ZrGeTe₄(010)/RbSmO₂(101̄4) interface / r2SCAN+rVV10 with HSE06 band edges (remark: 4f levels left out) / VBM of ZrGeTe₄ relative to RbSmO₂: 1.23 eV / CBM of ZrGeTe₄ relative to RbSmO₂: -3.02 eV